Simulation summary

[r2SCAN] B4MgTi in Pmmm, No. 47, (031) slab: surface energy σ = 2.5 J/m^2
[r2SCAN] AlInO3 in P63/mmc, No. 194, (10-10) slab: surface energy σ = 1.2 J/m^2
[PBEsol] N3Ti3V in Cm, No. 8, (201) slab: surface energy σ = 2.1 J/m^2
[r²SCAN+rVV10] Ga2PbTe4 in I422, No. 97, (110) slab: surface energy σ = 0.3 J/m^2
[r2SCAN] LuNi7O12 in Im-3, No. 204, (110) slab: surface energy σ = 1.7 J/m^2
[r2SCAN] Ti5Sb3 in P63/mcm, (11-22) surface: surface energy σ = 1.1 J/m^2
[r2SCAN] Fe2S4Si in P-42m, No. 111, (211) slab: surface energy σ = 0.6 J/m^2
[r2SCAN] HReV2 in I-4m2, No. 119, (001) slab: surface energy σ = 2.6 J/m^2
[r2SCAN] Ba3Ge2N6Na4 in C2/m, No. 12, (001) slab: surface energy σ = 0.6 J/m^2
[r²SCAN+rVV10] AcBi2Mg2 in P-3m1, No. 164, (01-13) slab: surface energy σ = 0.6 J/m^2
[r²SCAN+rVV10] ordered NaSn0.5Ge0.5Br3 in R3, No. 146, (10-10) slab: surface energy σ = 0.2 J/m^2
[r2SCAN] SnGe2N2 in Cmc21, (110) surface: surface energy σ = 1.0 J/m^2
[r2SCAN] Fe9Sn in P4/m, No. 83, (120) slab: surface energy σ = 2.0 J/m^2
[r²SCAN+rVV10] Se3Sn2 in Pnma, No. 62, (102) slab: surface energy σ = 0.3 J/m^2
[r2SCAN] ordered Sr0.5Ca0.5Os3PtSb12 in R-3, No. 148, (10-11) slab (remark: may be polar): surface energy σ = 1.0 J/m^2
[r²SCAN+rVV10] K2ZnV2O7 in P42/mnm, (001) surface: surface energy σ = 0.5 J/m^2